DFT results

Q: What does r2SCAN + SOC give for CuAuSn in I4/mmm (r2SCAN structure)?
A: The ballistic conductance per area (across the (001) plane) is 0.504 ×10¹⁵ S/m², the ballistic conductance per area (across the (100) plane) is 0.741 ×10¹⁵ S/m², the ballistic conductance per area (across the (110) plane) is 0.719 ×10¹⁵ S/m², the ballistic conductance per area (across the (101) plane) is 0.740 ×10¹⁵ S/m² and the ballistic conductance per area (across the (111) plane) is 0.719 ×10¹⁵ S/m².

Q: What does hybrid DFT (HSE06) give for Zr2Ga in I4/mcm, no. 140 (r2SCAN-relaxed structure)?
A: The ballistic conductance per area (across the (001) plane) is 0.667 ×10¹⁵ S/m², the ballistic conductance per area (across the (100) plane) is 0.504 ×10¹⁵ S/m², the ballistic conductance per area (across the (110) plane) is 0.495 ×10¹⁵ S/m², the ballistic conductance per area (across the (101) plane) is 0.678 ×10¹⁵ S/m² and the ballistic conductance per area (across the (111) plane) is 0.641 ×10¹⁵ S/m².

Task: estimate the DFT (r2SCAN) result for PdSbSe in P213 (r2SCAN structure).
Answer: ballistic conductance per area (across the (001) plane) 0.301 ×10¹⁵ S/m², ballistic conductance per area (across the (110) plane) 0.283 ×10¹⁵ S/m² and ballistic conductance per area (across the (111) plane) 0.285 ×10¹⁵ S/m²

Q: What does DFT (PBEsol) give for A15 trimolybdenum silicide (remark: not checked against measurements)?
A: The ballistic conductance per area (across the (001) plane) is 0.800 ×10¹⁵ S/m², the ballistic conductance per area (across the (110) plane) is 0.767 ×10¹⁵ S/m², the ballistic conductance per area (across the (111) plane) is 0.767 ×10¹⁵ S/m² and the ballistic conductance per area (mean over all planes) is 0.781 ×10¹⁵ S/m².

Task: estimate the r2SCAN + SOC result for Pt3Ga7 in Im-3m, no. 229 (r2SCAN-relaxed structure).
Answer: ballistic conductance per area (across the (001) plane) 0.426 ×10¹⁵ S/m², ballistic conductance per area (across the (110) plane) 0.404 ×10¹⁵ S/m² and ballistic conductance per area (across the (111) plane) 0.405 ×10¹⁵ S/m²

Task: estimate the DFT (r2SCAN) result for Lu2Ni3Si5 in Ibam, no. 72 (r2SCAN cell and atomic positions, with b > a > c).
Answer: ballistic conductance per area (across the (111) plane) 0.343 ×10¹⁵ S/m²

Task: estimate the hybrid DFT (HSE06) result for Lu2Ni2Al in Immm, no. 71 (relaxed using the r2SCAN functional, a the shortest axis and c the longest).
Answer: ballistic conductance per area (across the (111) plane) 0.586 ×10¹⁵ S/m²

Task: estimate the DFT (r2SCAN) result for TiP-type zirconium monophosphide (r2SCAN-relaxed structure).
Answer: ballistic conductance per area (across the (0001) plane) 0.234 ×10¹⁵ S/m², ballistic conductance per area (across the (10-10) plane) 0.325 ×10¹⁵ S/m², ballistic conductance per area (across the (11-20) plane) 0.333 ×10¹⁵ S/m² and ballistic conductance per area (across the (10-11) plane) 0.321 ×10¹⁵ S/m²

Task: estimate the LAK result for dihafnium sulfide (Hf2S) in P63/mmc, no. 194 (r2SCAN-relaxed structure).
Answer: ballistic conductance per area (across the (0001) plane) 0.250 ×10¹⁵ S/m², ballistic conductance per area (across the (10-10) plane) 0.296 ×10¹⁵ S/m², ballistic conductance per area (across the (11-20) plane) 0.299 ×10¹⁵ S/m² and ballistic conductance per area (across the (10-11) plane) 0.298 ×10¹⁵ S/m²

Task: estimate the hybrid DFT (HSE06) result for C54-titanium disilicide (relaxed using the r2SCAN functional, a the shortest axis and c the longest).
Answer: ballistic conductance per area (across the (111) plane) 0.618 ×10¹⁵ S/m²

Q: What does LAK give for HfCuGe2 in P4/nmm, no. 129 (r2SCAN-relaxed structure)?
A: The ballistic conductance per area (across the (001) plane) is 0.416 ×10¹⁵ S/m², the ballistic conductance per area (across the (100) plane) is 0.613 ×10¹⁵ S/m², the ballistic conductance per area (across the (110) plane) is 0.559 ×10¹⁵ S/m², the ballistic conductance per area (across the (101) plane) is 0.594 ×10¹⁵ S/m² and the ballistic conductance per area (across the (111) plane) is 0.558 ×10¹⁵ S/m².

Q: What does hybrid DFT (HSE06) give for Mg2Ni3Si in R-3m (r2SCAN structure)?
A: The ballistic conductance per area (across the (0001) plane) is 0.687 ×10¹⁵ S/m², the ballistic conductance per area (across the (10-10) plane) is 0.335 ×10¹⁵ S/m², the ballistic conductance per area (across the (11-20) plane) is 0.334 ×10¹⁵ S/m² and the ballistic conductance per area (across the (10-11) plane) is 0.356 ×10¹⁵ S/m².

Q: What does r2SCAN + SOC give for YGa2 in P6/mmm, no. 191 (r2SCAN-relaxed structure) (remark: the lattice has imaginary phonons at 295 K in one or more functionals)?
A: The ballistic conductance per area (across the (0001) plane) is 0.402 ×10¹⁵ S/m², the ballistic conductance per area (across the (10-10) plane) is 0.496 ×10¹⁵ S/m², the ballistic conductance per area (across the (11-20) plane) is 0.495 ×10¹⁵ S/m² and the ballistic conductance per area (across the (10-11) plane) is 0.477 ×10¹⁵ S/m².

Task: estimate the r2SCAN + SOC result for ThCr2Si2-type YIr2Si2 (remark: not checked against measurements).
Answer: ballistic conductance per area (across the (001) plane) 0.535 ×10¹⁵ S/m², ballistic conductance per area (across the (100) plane) 0.382 ×10¹⁵ S/m², ballistic conductance per area (across the (110) plane) 0.363 ×10¹⁵ S/m², ballistic conductance per area (across the (101) plane) 0.411 ×10¹⁵ S/m², ballistic conductance per area (across the (111) plane) 0.390 ×10¹⁵ S/m² and ballistic conductance per area (mean over all planes) 0.437 ×10¹⁵ S/m²

Q: What does r2SCAN + SOC give for B2 PdCu in Pm-3m, no. 221 (remark: not checked against measurements)?
A: The ballistic conductance per area (across the (001) plane) is 0.806 ×10¹⁵ S/m², the ballistic conductance per area (across the (110) plane) is 0.703 ×10¹⁵ S/m², the ballistic conductance per area (across the (111) plane) is 0.740 ×10¹⁵ S/m² and the ballistic conductance per area (mean over all planes) is 0.746 ×10¹⁵ S/m².

Q: What does DFT (r2SCAN) give for NiB in Cmcm (remark: not checked against measurements)?
A: The ballistic conductance per area (across the (111) plane) is 0.677 ×10¹⁵ S/m² and the ballistic conductance per area (mean over all planes) is 0.692 ×10¹⁵ S/m².